r2SCAN+rVV10 gives the etch step *Ir + *Cl → IrCl(g) (the Ir is an adatom, and takes Cl from the terrace) on Ir(111) bearing 1.0 terrace Cl per nm² (1.02 nm² supercell) (remark: the saddle may be that of another motion) an iridium-chlorine distance in the transition-state geometry, for the bond that forms of 3.37 Å, an Ir–Cl separation at the saddle point (shortest of 3 bonds broken in the reaction) of 2.38 Å, a length of the longest of 3 scissile Ir-Cl bonds in the transition-state geometry of 3.23 Å and a lower bound on the imaginary frequency of the transition state of 95 1/cm.